DFT results

Within r²SCAN+rVV10, Dy2CuGe4O12 in P-1, triclinic is found to have a G-modulus of 45 GPa and a Young's modulus (Y) of 118 GPa.
Ga4V2O9 in C2/m, monoclinic was studied in r²SCAN+U, where its G-modulus equals 57 GPa and its Young's modulus (Y) equals 156 GPa.
Ti2NbZn in P4/mmm was studied in DFT-r2SCAN, where its G-modulus equals 42 GPa and its Young's modulus (Y) equals 111 GPa.
Within DFT-r2SCAN, AcNiGa3 in I4mm, tetragonal is found to have a G-modulus of 44 GPa and a Young's modulus (Y) of 113 GPa.
GaAlSb2 in R3m, rhombohedral was studied in r²SCAN+rVV10, where its G-modulus equals 33 GPa and its Young's modulus (Y) equals 83.6 GPa.
Li2MnWO6 in R3, rhombohedral was studied in r²SCAN+U, where its G-modulus equals 115 GPa and its Young's modulus (Y) equals 278 GPa.
FeSi-type CrSi was studied in DFT-r2SCAN, where its G-modulus equals 113 GPa and its Young's modulus (Y) equals 274 GPa. In experiments on it, the Young's modulus is 269.78 GPa.
Within r²SCAN+rVV10, NaAsTe2 in C2/c is found to have a G-modulus of 11 GPa and a Young's modulus (Y) of 27 GPa.
Within DFT-r2SCAN, Ba2BiTaO6 in C2/m is found to have a G-modulus of 46 GPa and a Young's modulus (Y) of 125 GPa.
Within DFT-r2SCAN, Pr2Fe2Si2C in C2/m, monoclinic is found to have a G-modulus of 60 GPa and a Young's modulus (Y) of 146 GPa.
Rb2Na4Ni2O5 in Pnnm, orthorhombic was studied in r²SCAN+rVV10, where its G-modulus equals 11.7 GPa and its Young's modulus (Y) equals 32.6 GPa.
Mg3N2 in Ia-3, cubic was studied in DFT-r2SCAN, where its G-modulus equals 86 GPa and its Young's modulus (Y) equals 207 GPa.
Within DFT-r2SCAN, ZrTi3C2 in P-3m1 is found to have a G-modulus of 52 GPa and a Young's modulus (Y) of 138 GPa.
Within DFT-r2SCAN, CaWO4 in I41/a, tetragonal is found to have a G-modulus of 38 GPa and a Young's modulus (Y) of 100 GPa. In the lab, it shows a shear modulus of 37 GPa and a Young's modulus of 96 GPa.
Zr5Bi in R32, rhombohedral was studied in DFT-r2SCAN, where its G-modulus equals 44 GPa and its Young's modulus (Y) equals 114 GPa.
Within r²SCAN+rVV10, HgPtTeO6 in P-31c, trigonal is found to have a G-modulus of 38 GPa and a Young's modulus (Y) of 105 GPa.
FeVO4-II was studied in DFT-r2SCAN, where its G-modulus equals 56 GPa and its Young's modulus (Y) equals 141 GPa.
Within DFT-r2SCAN, ZrTi2H4 in I41/a is found to have a G-modulus of 72 GPa and a Young's modulus (Y) of 184 GPa.
TiVC2 in R-3m, rhombohedral was studied in DFT-r2SCAN, where its G-modulus equals 217 GPa and its Young's modulus (Y) equals 522 GPa.
Within r²SCAN+rVV10, RbBaAg2Te4 in I4mm, tetragonal is found to have a G-modulus of 16 GPa and a Young's modulus (Y) of 41 GPa.
LiV4O5F7 in P1, triclinic was studied in r²SCAN+U, where its G-modulus equals 48 GPa and its Young's modulus (Y) equals 111 GPa.
SrSbF5 in Pbcm, orthorhombic was studied in DFT-r2SCAN, where its G-modulus equals 21 GPa and its Young's modulus (Y) equals 55 GPa.
Within DFT-r2SCAN, Sr2MnSi2O7 in P-421m is found to have a G-modulus of 38 GPa and a Young's modulus (Y) of 101 GPa.
TmCoIn5 in P4/mmm, tetragonal was studied in DFT-r2SCAN, where its G-modulus equals 40 GPa and its Young's modulus (Y) equals 103 GPa.